Computed values

* diamond cubic Si (Fd-3m), Ta on Si's site, charge -1, spin 1, about Td symmetry, nucleus: Si with 4 Si at 2.34 to 2.36 Å, 3.89 Å from the atom with the most spin, mean of 12 alike: DFT-HSE06 (remark: the isotropic part lacks core polarization) ²⁹Si HFC A_xx (principal value of smallest magnitude) -25.4 MHz, intermediate-magnitude principal value of the ²⁹Si hyperfine tensor -25.4 MHz, ²⁹Si HF tensor principal value A_ii (largest in magnitude) -27.5 MHz